First-principles data

When the aqueous cleavage of the Si-O bond of Si(SiH3)3-OH (a cluster model of silicon) by acid hydrolysis with H3O⁺ (3 further explicit waters, etchant at 1 mol/L, associative path) is calculated with LC-ωPBE-D3(BJ)/SMD//B3LYP-D4 (remark: this method missed its lab check; rough, as its top isn't a saddle; probably too high, as the hydronium must stay beside the bond), the Gibbs energy barrier at 25 °C (largest rise from the reactants or any minimum reached first) is 74.2 kJ/mol and the log10 of the Eyring rate per bond in s⁻¹ (25 °C, 1 mol/L of etchant) is -0.2.

We ran ωB97M-V/SMD//B3LYP-D4 on oxidation of the Si-Si bond of SiHF$_2$-SiH$_3$ (Si cluster model) by peracetic acid(aq) with HF(aq) (3 further explicit waters, etchant at 1 mol/L, its parts already together, multistep oxidation) (remark: this method missed its lab check) and found that its Gibbs energy barrier at 25 °C (largest rise from the reactants or any minimum reached first) is 55.5 kJ/mol and its log10 of the Eyring rate per bond in s⁻¹ (25 °C, 1 mol/L of preassociated etchant) is 3.1.